Formula, System, Theory, Remark, Se 3d core-level shift with respect to Se_As in the +1 charge state [eV]
cubic gallium arsenide, "Mg–Se complex (Mg_{Ga}–Se_{As}), charge 0, atom: Se with 3 Ga at 2.52 to 2.53 Å and 1 Mg at 2.59 Å, part of the defect", HSE06 ΔSCF on r2SCAN geometries, "such values missed their lab check, which had only other elements; one k-point can split like atoms by about 0.3 eV", -0.40